DFT-r2SCAN predicts that N on S's site next to Nb on Mo's site in 2H-MoS2 (P63/mmc) (2H polytype, at the measured lattice, charge 0, atom: Mo with 1 N at 2.00 Å and 5 S at 2.40 to 2.43 Å, 2.0 Å from the defect) has a ground-state partial charge on molybdenum from Bader analysis of 1.40 e and a Δq_Bader(Mo) relative to the pristine bulk of 0.14 e.
r2SCAN on r2SCAN+rVV10 geometries gives a surface Mo atom (bonded to H and 10 Mo, and to Si of the adsorbate; level with the adsorbate-free surface's top heavy atom; one of 2 alike) beside intact adsorbed SiH2(NHtBu)2 on bare (110)-oriented molybdenum surface (areal coverage of 0.65 per square nanometer) (remark: at best metastable, as a reacted form is lower) a Bader effective charge of molybdenum in the ground state of 0.10 e and a final-state partial charge on Mo from Bader analysis, including the charge of the core hole of -0.38 e.
DFT-r2SCAN gives Mo interstitial migration in cubic trinickel silicide (Pm-3m, no. 221) a QB(Mo, TS) from Bader charge analysis of 0.32 e, a magnetic moment of Mo at the transition state of 0 μB, a saddle-point relaxation volume of 29.0 Å^3, a closest Mo-Ni contact in the saddle-point configuration of 2.14 Å and a closest Mo-Si contact in the saddle-point configuration of 2.34 Å.
r2SCAN on r2SCAN+rVV10 geometries predicts that a Mo atom (bonded to 5 Cl, and to O of the surface) of intact adsorbed MoCl5 on trimethylsilylated α-cristobalite SiO2(101) (2.4 OSiMe3/nm², 2.4 OH/nm²) (areal coverage of 0.61 per square nanometer) (remark: one of several forms of this termination) has a Bader effective charge of molybdenum in the ground state of 2.10 e and a m_spin at the Mo site (ground state) of 0.85 μB.
DFT-r2SCAN predicts that a Mo atom (bonded to 1 H at 1.85 Å and 10 Mo at 2.60 to 3.18 Å; bonded to the added H; in the electrode's outer plane) at H on O's site (1.8 Å into the monoclinic HfO2(010) from the electrode's outer plane) in a stack of Mo(110)/m-HfO2(010)/Mo(110) (+5.6 O/nm²) (remark: one small model of the interface) has a Bader atomic charge QB(Mo) in the electronic ground state of 0.10 e.